Formula	Space group	Method	Result
mottramite (PbCuVO₄(OH))	-	r2SCAN	net spin moment 0.00 μB/atom
C1b MnPtSn	-	r2SCAN	average Mn Bader charge 0.92 e; average Pt Bader charge -1.53 e; average Sn Bader charge 0.60 e
Ti₂MoAu₂	Cmmm, no. 65	r2SCAN	DOS at EF with SOC 0.56 per eV per atom
CsSbTeO₆	P312, no. 149	HSE06	calculated Eg (direct) 4.72 eV; calculated electronic band gap Eg with SOC included 4.50 eV; calculated Eg^dir (with SOC) 4.71 eV
NiRu₂Ga₃	P4/mmm, no. 123	r2SCAN	closest Ni–Ga contact distance 2.54 angstrom; closest Ru–Ga contact distance 2.55 angstrom
monoclinic BaMo₂TeO₉	-	r2SCAN	second-order elastic constant C46 -4.1 GPa
ordered LaMg₀.₅Zn₁.₅	P-3m1, no. 164	r2SCAN	calculated band gap Eg 0.00 eV
AsS₂	C2/m, no. 12	r²SCAN+rVV10	electron effective mass 0.50 m₀
Pd₈Ag₂Al	C2/m, no. 12	r2SCAN	closest Pd–Al contact distance 2.68 angstrom; shortest Pd–Pd distance 2.69 angstrom; closest Pd–Ag contact distance 2.78 angstrom
BaCu₂Sb₃	I4/mmm, no. 139	r²SCAN+rVV10	ρλ product along the least favorable axis 299 ×10⁻¹⁶ Ω m²
LaPt3Ge2	P63/mmc	r2SCAN	electron occupation of the 4s subshell per germanium atom 1.4; EF-referenced center of mass of the occupied Ge 4s partial DOS -9.25 eV; electron occupation of the 4p subshell per germanium atom 2.8; EF-referenced center of mass of the occupied Ge 4p partial DOS -3.89 eV
Cd4Al6MoO16	I-43m	HSE06	calculated band gap Eg 4.75 eV